Calculated properties

Formula	System	Theory	Remark	Y 3d5/2 binding energy shift relative to the substrate peak [eV]
(111) facet of Y<sub>2</sub>O<sub>3</sub> in the bixbyite structure, hydroxylated to 3.1 bridging OH per nm²	surface Y atom (bonded to 5 O, and to 2 O of the adsorbate; 1.4 Å below the adsorbate-free surface's top heavy atom) beside reacted acetylacetone (enol) (split into C5H7O2 (on Y) and H (on O)), coverage = 0.52/nm2	HSE06 ΔSCF on r²SCAN+rVV10 geometries	its lab check passed, but had no case like this; other products may be lower; less sure for a transition metal in a compound	0.70